{"compound": "Mn2IrCo2CuAl2", "space_group": "I222", "method": "r²SCAN", "magnetic moment per atom [μ_B/atom]": 1.2}
{"compound": "copper(II) metasilicate", "space_group": "Pmma", "system": "biaxially strained by -0.8% in the (001) plane", "method": "PBE0", "remark": "not the ground state", "magnetic moment per atom [μ_B/atom]": 0.2}
{"compound": "CaCoF5", "space_group": "C2/m", "system": "-1% biaxial strain in the (001) plane", "method": "HSE", "magnetic moment per atom [μ_B/atom]": 0.0}
{"compound": "Fe13Ge3", "space_group": "Pm-3m", "system": "under uniaxial strain of +3% in the [111] direction", "method": "HSE", "magnetic moment per atom [μ_B/atom]": 2.4}
{"compound": "V4Nb2MoWSe16", "space_group": "Amm2", "method": "optB88-vdW", "magnetic moment per atom [μ_B/atom]": 0.2}
{"compound": "IrCo4", "space_group": "C2/m", "system": "uniaxial [100] strain of -2.4%, laterally clamped", "method": "GGA-PBEsol", "magnetic moment per atom [μ_B/atom]": 1.1}
{"compound": "VMnIrRh", "space_group": "Pmmm", "method": "optB88-vdW", "remark": "doubtful", "magnetic moment per atom [μ_B/atom]": 0.4}
{"compound": "LiNi2IO6", "space_group": "R3", "method": "BEEF-vdW", "magnetic moment per atom [μ_B/atom]": 0.0}